- HfZnO₃ [R3̄c]: DFT-HSE06 electron band mass 0.40 m0
- Mg₂GeSiN₄ [I4̄]: DFT-PBEsol electron band mass 0.35 m0